Q: What does r²SCAN+rVV10 give for C dangling-bond defect with three C back-bonds near the SiO2/diamond(111) interface (0.7 Å into the diamond from interface 1, total charge 0, reaction: C• + H2O → C-OH + H) (remark: one path at one site in one model; an end point may not be fully relaxed; not checked against measurements)?
A: The forward activation energy is 3.17 eV, the reverse energy barrier is 0.64 eV and the total-energy change from initial to final state is 2.53 eV.

Task: estimate the r²SCAN+rVV10 result for a gallium dangling bond back-bonded to three nitrogen atoms near the interface of Si3N4 on polar GaN faces (0.6 Å into the GaN from interface 1, the Ga face, (0001), of GaN against Si3N4, total charge 0, reaction: Ga• + HF → Ga-F + H) (remark: one path at one site in one model; the released atom ends up bonded, not free; an end point may not be fully relaxed; more than one step, with one saddle converged; not checked against measurements).
Answer: forward activation energy 0.05 eV